{"compound": "In2GaSbAs2(11-20)", "space_group": "P3m1, trigonal", "system": "thickness t = 6.6 Å", "method": "DFT-PBE", "electron affinity [eV]": 4.41}
{"compound": "SrH2", "space_group": "Fm-3m", "system": "(111) surface, 13.5 Å film", "method": "DFT-PBE", "surface energy σ [J m⁻²]": 0.30}
{"compound": "orthorhombic zinc germanium nitride(100)", "space_group": "Pna2_1, orthorhombic", "system": "thickness t = 13.8 Å", "method": "PBE+D3", "remark": "doubtful: it includes the strain energy of another functional's geometry", "surface energy σ [J m⁻²]": 2.04}
{"compound": "Sc2InY2N5", "space_group": "Immm", "system": "(010) surface, 9.3 Å film", "method": "DFT (LDA)", "calculated lowest direct bandgap [eV]": 0.701}